transition-state theory on rev-vdW-DF2//r²SCAN+rVV10 run on Co(0001) (clean surface), reaction Hf(NMe2)4 → Hf(NMe2)3* + NMe2* (Hf(NMe2)4 = tetrakis(dimethylamido)hafnium) at a full inhibitor layer of aniline (bound by aniline → C6H6N* + ½ H2; 2.0 per nm²), 10 Pa gas pressure, 1.47 nm² cell (remark: not checked against measurements; the inhibitors move aside, over an unknown barrier; with estimated vibrations) finished: log10 of the first-order rate constant for reaction of the adsorbed species, in s⁻¹, at 250 °C = -1.8
r²SCAN run on amorphous mixed oxide of indium, gallium and zinc in the atomic proportions 3:1:2, O atom (bonded to 2 In, 1 Ga and 1 Zn; 3.75 Å from the defect) at interstitial H (charge -1; as a hydroxyl; nearest metals Zn at 2.3 Å, Zn at 2.5 Å, In at 2.8 Å, In at 2.8 Å and Zn at 2.9 Å) (remark: such values missed their lab check; a learned potential made the glass; it may ionize in a larger cell; metals trap two of the electrons, and in HSE06 such forms are almost never as stable as charge +1) finished: NQCC C_Q for ¹⁷O = 2.02 MHz, η_Q = 0.41
harmonic transition-state theory on rev-vdW-DF2 run on surface reaction CHCHC(O)CHCC(ads) + O(ads) → CCHC(O)CHCC(ads) + OH(ads) on Rh(211) (remark: this method missed its lab check on barriers) finished: log10 of the forward rate constant in site⁻¹ s⁻¹ at 200 °C and unit coverages = 0.8, log10 of the forward rate constant in site⁻¹ s⁻¹ at 300 °C and unit coverages = 2.9, log10 of the forward rate constant in site⁻¹ s⁻¹ at 400 °C and unit coverages = 4.4, log10 of the site-normalized backward rate constant in s⁻¹ at unit coverages, 300 °C = -0.5
HSE06 on r²SCAN+rVV10 geometries run on T-phase (P42/nmc) ZrO2 (100) film with 5 layers of metal ions and vacuum on both sides, indexed with a = 3.6 Å, b = 3.6 Å, c = 5.2 Å, no adsorbates (remark: not checked against measurements; the k-mesh can miss a band edge) finished: depth of the bulk conduction band minimum below the mean vacuum level of the two faces = 1.02 eV
r²SCAN run on monoclinic HfO2 (P2_1/c), S_O–Sr_Hf center, charge +4, at a 3-fold site of O, C1 symmetry, local vibrational mode: the 2nd highest of 3, mainly a stretch of O-S (remark: its lab check passed, but had no case like this) finished: harmonic isotope shift for ³²S → ³⁴S at the S atom of the defect = -9.1 1/cm, change in harmonic vibrational frequency on ¹⁸O labelling of one ¹⁶O lying 1.55 Å from the S of the defect = -27.3 1/cm
rev-vdW-DF2//r²SCAN+rVV10 run on wz-CoO(0001) with 5.7 bridging OH nm⁻², as a model of the native oxide on cobalt, reaction HfCl4 → HfCl3* + Cl* at a full inhibitor layer of aniline (bound by aniline + OH* → C6H6N* + H2O; 3.6 per nm²), less one molecule per cell,, in-plane cell area 1.40 nm² (remark: not checked against measurements; this method nearly closes the oxide's gap) finished: E_TS relative to the separated reactants = -2.22 eV, activation energy E_a referenced to the adsorbed state = 0.14 eV, transition-state energy difference between the inhibited and uninhibited surfaces (inhibited − uninhibited, each at its best site) = 0.12 eV, reaction energy with the products still adsorbed, referenced to the separated reactants = -2.34 eV
r²SCAN+rVV10 run on corundum Al2O3, R-3c structure at its equilibrium lattice parameters (remark: not checked against measurements; the corundum cell's phonons weren't tested) finished: shortest lattice parameter = 4.750 Å, middle lattice parameter = 4.750 Å, largest of the lattice constants a, b and c = 12.963 Å, V/Z = 42.21 Å3, maximum atomic displacement from ideal positions = 0.00 Å
PBEsol + Boltzmann transport with a constant mean free path run on BaRh2Si2 (P21/c), r2SCAN structure, axes b < c < a (remark: the same calculation in r2SCAN missed its lab check; the mean Hall coefficient's sign depends on the scattering that is assumed; so anisotropic that a polycrystal's value can lie far from the mean) finished: direction-averaged ordinary low-field Hall coefficient R_H at 295 K (negative for electrons) = 0.494 ×10⁻¹⁰ m³/C
r²SCAN+rVV10//rev-vdW-DF2 run on reaction Ir(cod)(Cp)* → Ir(cyclo[CCHCHCHCH])(cod)* + H* on Ir(211), cod: 1,5-cyclooctadiene (remark: the same calculation in rev-vdW-DF2 missed its lab check) finished: activation energy from the adsorbed reactant = 0.74 eV, transition-state energy referenced to the vapor-phase reactant = -1.87 eV
ωB97X-D3(BJ) run on gaseous Co(CO)(NO)(PF3), name: carbonyl(nitrosyl)(trifluorophosphine)cobalt finished: Co–C interatomic distance = 1.836 Å, Co–N interatomic distance = 1.702 Å, Co–P interatomic distance = 2.130 Å, bond angle ∠(C–Co–N) = 123 degrees, bond angle ∠(C–Co–P) = 106 degrees, bond angle ∠(N–Co–P) = 119 degrees
LAK + Boltzmann transport with a constant mean free path run on WGe2 (Pnma), r2SCAN structure, axes b < a < c (remark: the same calculation in r2SCAN missed its lab check) finished: apparent carrier concentration from the magnitude of the mean Hall coefficient at 295 K = 0.698 ×10²² cm⁻³, Hall mobility per nm of mean free path at 295 K = 1.11 cm²/Vs
HSE run on palladium atom replacing platinum in a free-standing 1T-PtS2 monolayer (remark: such sites, shapes and spins missed their lab check) finished: total spin magnetization for charge state 0 = 0.0 Bohr magnetons, separation between the Pd atom and its closest neighbour, S, for q = 0 = 2.37 Å, Bader (QTAIM) charge of the Pd atom, q = 0 = 0.57 e, total spin magnetization for charge state -1 = 1 Bohr magnetons, separation between the Pd atom and its closest neighbour, S, for q = -1 = 2.37 Å, Bader (QTAIM) charge of the Pd atom, q = -1 = 0.55 e
transition-state theory on r²SCAN+rVV10 run on Si0.5Ge0.5(100)-(2×1):H (1 H per dimer atom), reaction Ge2H6 → GeH3* + GeH3* (opening one of the surface's Si-Ge bonds), 10 Pa gas pressure, 1.22 nm² cell (remark: this method missed its lab check on sticking probabilities; a lower path may exist; one random arrangement of the alloy; the product can fall back, so it assumes a further step that takes 1 s; with estimated vibrations) finished: log10 of the site-normalized net reaction rate in s⁻¹ at 150 °C, with competing channels neglected = -27.0, log10 of the site-normalized net reaction rate in s⁻¹ at 250 °C, with competing channels neglected = -24.3, log10 of the site-normalized net reaction rate in s⁻¹ at 350 °C, with competing channels neglected = -22.4, log10 of the site-normalized net reaction rate in s⁻¹ at 450 °C, with competing channels neglected = -21.1
r²SCAN+rVV10 run on P21/c monoclinic phase of Hf0.5Zr0.5O2 with Ca dopants at 3.12% of cation sites and charge-neutralizing O vacancies at 1.56% of sites, in-plane lattice fixed to the polar phase's (001) plane at -3% biaxial strain, most stable orientation of this phase, one Zr16Hf15CaO63 special quasirandom structure finished: density = 8.052 g cm⁻³, effective polar-mode frequency = 370 1/cm
r²SCAN run on Cu (Fm-3m), Y_Cu at the (111) intrinsic stacking fault (remark: not checked against measurements) finished: segregation energy at the site closest to the fault plane (negative = bound) = -0.084 eV
rev-vdW-DF2 run on Ag replacing one Si atom in the outermost atomic layer of the Si-terminated (112) surface of tetragonal MoSi2 finished: vertical position of Ag above the clean surface's outermost atoms = 0.48 Å, off-site relaxation distance of silver = 0.53 Å, d_min(Ag–Si) = 2.67 Å, d_min(Ag–Mo) = 2.84 Å, AIM atomic charge q_Ag = -0.08 e, max. host atom displacement = 0.25 Å
ωB97M-V//ωB97X-D3(BJ) run on reaction OsOF2⁺(g) → OsOF⁺(g) + F(g) (remark: not checked against measurements; a ground state's spin is unsure; spin-contaminated) finished: dissociation energy at 0 K = 4.39 eV
HSE run on β-Si3N4, point defect N_i, charge +2, spin 1/2, about Cs symmetry, nucleus: N with 1 N at 1.17 Å and 2 Si at 1.94 Å, part of the defect, 1.17 Å from the atom with the most spin finished: a_iso(¹⁴N) = -7.67 MHz, ¹⁴N anisotropic hyperfine constant b (A∥ = a + 2b) = 10.0 MHz, quadrupolar coupling constant C_Q for nitrogen-14 = 3.28 MHz, quadrupolar asymmetry parameter η_Q = 0.30, Voronoi atomic spin population ρ = 0.121 electrons, s-orbital spin population in the atom's PAW sphere = -0.002 electrons
HSE run on alpha-quartz SiO2, C_Si–Ge_Si center, charge +1, spin 1/2, about C1 symmetry, nucleus: Ge with 4 O at 1.71 to 1.82 Å, part of the defect, 4.14 Å from the atom with the most spin (remark: the isotropic part lacks core polarization) finished: ⁷³Ge A-tensor principal component with the smallest absolute value = 0.02 MHz, germanium-73 hyperfine tensor eigenvalue with the middle absolute value = 0.12 MHz, largest-magnitude principal value of the ⁷³Ge hyperfine tensor = 0.12 MHz
PBEsol on r²SCAN+rVV10 geometries run on a shorted capacitor of polar (Pca21) Hf0.5Zr0.5O2 (001) between Mo(110) electrodes, 8 cation planes thick, ordered alloy, bcc Mo strained to fit the film, single domain, polarization counted from cubic fluorite, with Si in place of all the outermost cations at its top interface, polarized toward the top interface (remark: not checked against measurements; an interface reacted) finished: n-type Schottky barrier shift at the top interface with respect to the stoichiometric case = -0.49 eV
r²SCAN run on low-density non-crystalline InGaZnO4 (mass density 5.53 g/cm³), In atom (bonded to 4 O; to 5 O without the defect; 2.58 Å from the defect) at an O vacancy (charge 0; the missing O was bonded to 2 In and 1 Ga; nearest metals Ga at 1.2 Å, In at 1.8 Å, In at 2.6 Å, Ga at 3.3 Å and Zn at 3.6 Å) (remark: not checked against measurements; a learned potential made the glass; with the core hole its sign may differ) finished: initial-state In 1s core-level binding energy shift relative to the In average in the defect-free film = 0.26 eV, In 1s BE shift (initial state only, same atom, defective minus pristine) = 0.11 eV
a collision-limit estimate on ωB97M(2)//PBE0-D3(BJ) run on gas-phase reaction Rh(C5Me5)(cod) → Rh(cod) + C5Me5, cod: 1,5-cyclooctadiene (remark: not checked against measurements; far from the other functionals) finished: upper bound on log10(k∞/s⁻¹) at 200 °C = -26.7, upper bound on log10(k∞/s⁻¹) at 300 °C = -18.3, upper bound on log10(k∞/s⁻¹) at 400 °C = -12.4
LAK ΔSCF on r²SCAN geometries run on amorphous Al2O3 layer contacted on both sides by Ru(0001), O atom (bonded to 3 Al at 1.78 to 1.91 Å; 5.0 Å into the amorphous Al2O3 from the electrode's outer plane) in a stack (remark: atoms' shifts narrowly missed their lab check; one small model of the interface; the stack has a lower, rebuilt form; the oxide's binding energies are probably too high) finished: O 1s binding energy relative to the Fermi level, calibrated to one measured line = 531.07 eV
RPBE on rescaled rev-vdW-DF2 geometries run on atomic C on the Si-terminated C54-TiSi2(111) surface, axes a < b < c, 1.5 C atoms/nm², most stable site (remark: the same calculation in rev-vdW-DF2 missed its lab check on pure metals; the clean surface is partly reconstructed; a host atom moved far off its site) finished: formation energy of adsorbed carbon from CH4(g) with 2 H2(g) as byproduct (negative means exothermic) = 1.91 eV
HSE run on In3AlAs4 (P-43m), Ni on Al's site, an ordered alloy (remark: this method missed its lab check on levels) finished: emission FWHM at 300 K for electron capture in charge state 0 = 0.25 eV
optB88-vdW//rev-vdW-DF2 run on reaction Me-amd* → CH3NC(CH3)NCH2* + H* on Al/Ir-terminated IrAl(110), Me-amd: N,N'-dimethylacetamidinate (remark: not checked against measurements) finished: surface reaction energy ΔE, each adsorbate in its own cell = -0.41 eV
HSE06 + Boltzmann transport with a constant mean free path run on Zr5Pb3Si (P63/mcm), r2SCAN structure (remark: not checked against measurements) finished: transverse orbital magnetoresistance ratio averaged over three axes for field times mean free path of 100 T nm = 4.0 %, transverse orbital magnetoresistance ratio averaged over three axes for field times mean free path of 1000 T nm = 76 %, orbital Δρ/ρ (B ∥ I, three-axis average, Bℓ = 100 T nm) = 2.0 %, orbital Δρ/ρ (B ∥ I, three-axis average, Bℓ = 1000 T nm) = 25 %
harmonic transition-state theory on optB88-vdW//rev-vdW-DF2 run on cleavage of Ti(CH2)Cl3* into TiCl3* and CH2* on γ-TiAl(110) terminated by Al (remark: the same calculation in rev-vdW-DF2 missed its lab check on barriers; the saddle has no imaginary mode on a rigid slab) finished: log10 of the forward rate constant in s⁻¹ at 200 °C = 10.4, log10 of the forward rate constant in s⁻¹ at 300 °C = 10.9, log10 of the forward rate constant in s⁻¹ at 400 °C = 11.2, log10 of the site-normalized backward rate constant in s⁻¹ at unit coverages, 300 °C = 8.4
RPBE on rescaled r²SCAN geometries run on TiN (Fm-3m), H trapped at a vacancy of Ti, H next to 1 N (remark: not checked against measurements) finished: interstitial H–vacancy binding energy without zero-point correction (positive = attractive) = 1.81 eV, E_b(H–vacancy) for interstitial H (positive = bound, incl. r²SCAN ZPE) = 1.77 eV
r²SCAN+rVV10 run on a free-standing (011) film of 8 cation layers cut from polar orthorhombic (Pca21) Hf0.5Zr0.5O2, polar axis c, Hf and Zr in alternate planes, bare, faces named by its polarization as cut (remark: not checked against measurements; the film left that phase as it relaxed, and what it became depends on the search) finished: mean d(M–O_3c) at the P⁻ surface = 2.15 Å, average Bader charge of O bonded to 3 cations at the negative polar face = -1.31 e
scalar-relativistic r²SCAN run on isolated N⁰–Ge⁰ atom pair, lowest electronic state found, relative to the separated-atom limit (remark: not checked against measurements) finished: interaction energy ΔE_int at 0.125 Å = 10632.9 eV, interaction energy ΔE_int at 0.15 Å = 7654.5 eV, interaction energy ΔE_int at 0.2 Å = 4348.9 eV, interaction energy ΔE_int at 0.25 Å = 2732.7 eV, interaction energy ΔE_int at 0.3 Å = 1852.6 eV, interaction energy ΔE_int at 0.35 Å = 1283.0 eV
r²SCAN+rVV10 run on Ge(100)-(2×1), with one OH and one H on each dimer, and every OH on the same side of the row, band of the Ge-O stretch of OH bonded to Ge (3 modes per cell) at the reacting site before the step O-H* + SiMe3(NMe2) → O-SiMe3* + HNMe2, 1.3 nm² cell finished: harmonic band position averaged over modes with intensities as weights = 654 1/cm, harmonic frequency of the deuterated isotopologue (D replacing H) = 640 1/cm